PBE run on NaYBiI (space group #123) finished: theoretical density = 5.720 g cm⁻³, average nearest-neighbor distance = 3.149 Å, length of lattice vector a = 4.454 Å, c-axis length = 6.554 Å, mean distance d_avg of the 6 nearest atoms from the Y site = 3.192 Å
PBEsol run on AlGaSb2 (space group P4/mmm) finished: theoretical density = 6.120 g cm⁻³, average nearest-neighbor distance = 2.837 Å, length of lattice vector a = 4.033 Å, c-axis length = 5.675 Å, mean distance d_avg of the 6 nearest atoms from the Sb site = 2.847 Å
PBEsol run on Sr2PbTiO6 (space group #123) finished: theoretical density = 6.481 g cm⁻³, average nearest-neighbor distance = 2.140 Å, length of lattice vector a = 4.078 Å, c-axis length = 8.109 Å, mean distance d_avg of the 6 nearest atoms from the Pb site = 2.082 Å
PBEsol run on Sc2O2Te (space group #139) finished: theoretical density = 5.228 g cm⁻³, average nearest-neighbor distance = 2.319 Å, length of lattice vector a = 3.689 Å, c-axis length = 11.65 Å, mean distance d_avg of the 4 nearest atoms from the Sc site = 2.086 Å